DFT results

crystal, case, functional, remark, O K-edge XAS onset shift vs. the same atom in the defect-free structure [eV], O K-edge NEXAFS centroid shift referenced to the same atom without the defect [eV]
amorphous gallium-zinc oxide (5:1 Ga:Zn), "O atom (of a hydroxyl; neighbours Ga at 1.89 Å (which has 4 O), Ga at 1.90 Å (4 O); H at 0.991 Å; 0.99 Å from the defect) at interstitial H (charge +1; as a hydroxyl; nearest metals Ga at 2.4 Å, Ga at 2.5 Å, Ga at 2.7 Å, Ga at 3.1 Å and Ga at 3.4 Å)", r2SCAN with half a core hole, such values missed their lab check; a learned potential made the glass; includes a lasting rearrangement of the glass, 1.79, 1.26
amorphous gallium-zinc oxide (1:1 Ga:Zn), "O atom (neighbours Ga at 1.86 Å (which has 4 O), Ga at 1.86 Å (5 O), Zn at 2.21 Å (4 O), Zn at 2.27 Å (5 O); 2.61 Å from the defect) at an O vacancy (charge +2; the missing O was bonded to 2 Ga and 1 Zn; nearest metals Zn at 1.5 Å, Ga at 2.1 Å, Ga at 2.9 Å, Zn at 3.1 Å and Ga at 3.3 Å)", r2SCAN with a full core hole, such values missed their lab check; a learned potential made the glass; includes a lasting rearrangement of the glass, -0.29, -0.28
amorphous Ga-Zn oxide (Ga:Zn = 1:2), "O atom (of a hydroxyl; neighbours Ga at 1.91 Å (which has 4 O), Zn at 2.02 Å (4 O); H at 0.984 Å; 0.98 Å from the defect) at interstitial H (charge +1; as a hydroxyl; nearest metals Ga at 2.5 Å, Zn at 2.5 Å, Zn at 2.8 Å, Ga at 3.0 Å and Zn at 3.3 Å)", LAK with a full core hole on r2SCAN geometries, such values missed their lab check; a learned potential made the glass; includes a lasting rearrangement of the glass, 1.97, 1.04
a-InGaZnO₄ at a low density of 5.53 g/cm³, "O atom (neighbours Ga at 1.81 Å (which has 4 O), Zn at 2.11 Å (4 O), In at 2.24 Å (4 O), In at 2.49 Å (5 O); 2.14 Å from the defect) at an O vacancy (charge +2; the missing O was bonded to 2 In and 1 Ga; nearest metals In at 2.2 Å, Ga at 2.3 Å, In at 2.4 Å, In at 3.3 Å and Ga at 3.6 Å)", r2SCAN with half a core hole, such values missed their lab check; a learned potential made the glass, -0.46, -0.39